First-principles data

compound, system, theory, ionization energy [eV]
ordered Mg0.5Hg0.5I, "thin (11-20)-oriented layer, about 8 Å thick (on the ordered crystal's own axes)", rMS-RPBEl, 5.05
arsenic trioxide, isolated sheet, HISS, 7.23